With one-shot HSE06 on r2SCAN+rVV10 orbitals and geometries, we obtain for a free-standing (100) slab of polar orthorhombic (Pca21) HfO2 with 6 cation layers (polar c direction, relaxed lateral lattice parameters, as-cut area basis, both faces bare) (remark: not checked against measurements) an energy of the crystal that it was cut from relative to the bulk monoclinic (P21/c) phase of 71.9 meV per cation.
With PBEsol on r2SCAN+rVV10 geometries, we obtain for a free-standing (111) slab of polar orthorhombic (Pca21) ZrO2 with 3 cation layers (polar axis ∥ c, bare, relaxed in-plane cell, as-cut areas, +/− faces defined by as-cut P) (remark: not checked against measurements) an energy of the crystal that it was cut from relative to the bulk monoclinic (P21/c) phase of 52.3 meV per cation.
With LDA on r2SCAN+rVV10 geometries, we obtain for a free-standing (001) slab of tetragonal (P42/nmc) Hf0.5Zr0.5O2 with 8 cation layers (indexed on a 3.6 × 3.6 × 5.2 Å cell, Hf and Zr in alternate planes, in-plane lattice relaxed, with areas as cut, bare) (remark: not checked against measurements) an energy of the crystal that it was cut from relative to the bulk monoclinic (P21/c) phase of 84.5 meV per cation.